compound  space group  functional  remark  result
Cd2HgZnTe4  Cm  DFT-PBEsol  -  B$_0$ 43 GPa
Mn$_2$Mg$_2$SeTe$_3$  #115  r2SCANh  not the ground state  theoretical VBM–CBM gap 2.17 eV